Simulation summary

Task: estimate the r2SCAN ΔSCF on r2SCAN+rVV10 geometries result for an F atom (in F5W; bonded to W; accepting an H bond from N, accepting an H bond from O; one of 4 alike) of reacted WF6 (split into F5H2NW (with NH2 from the slab, on Hf and O) and F (on Hf)) on amine-functionalized monoclinic HfO$_2$(001) bearing 3.8 bridging NH$_2$ and 3.8 bridging OH groups per square nanometer (coverage = 0.95/nm2) (remark: its lab check passed, but had no case like this; the surface is metastable, as it has a lower form; other products may be lower).
Answer: BE(F 1s) relative to E$_{vac}$ of the surface prior to adsorption (single-line experimental calibration) 689.77 eV

Q: What does PBEsol ΔSCF on r2SCAN+rVV10 geometries give for an F atom (in C5H2F5O2; bonded to C; one of 4 alike) of reacted hexafluoroacetylacetone (enol) (split into C5H2F5O2 (on Al and N) and F (on Al)) on clean AlN(10$\bar{1}$0) surface (coverage = 1.08/nm2) (remark: its lab check passed, but had no case like this; other products may be lower)?
A: The BE(F 1s) relative to E$_{vac}$ of the surface prior to adsorption (single-line experimental calibration) is 693.42 eV.

Task: estimate the LAK ΔSCF on r2SCAN geometries result for an added F atom (bonded to 1 Ti at 2.08 Å and 2 Zr at 2.14 to 2.64 Å; 2.0 Å into the monoclinic ZrO2(010) from the electrode's outer plane) at F on O's site (2.0 Å into the monoclinic ZrO2(010) from the electrode's outer plane) in a stack of m-ZrO$_2$(010) with TiN(001) top and bottom electrodes and 5.5 additional O atoms per nm² (remark: atoms' shifts narrowly missed their lab check; one small model of the interface; the oxide's binding energies are probably too high).
Answer: F 1s CEBE (zero at E$_F$, scale calibrated to one measured line) 685.42 eV

Task: estimate the PBEsol ΔSCF on r2SCAN+rVV10 geometries result for an F atom (bonded to Ti, and to Ru of the surface; F-Ti 1.91 Å, F-surface Ru 2.13 Å) of intact adsorbed TiF4 on clean Ru(0001) (coverage = 0.99/nm2) (remark: its lab check passed, but had no case like this).
Answer: BE(F 1s) relative to the Fermi edge with single-line experimental calibration 684.15 eV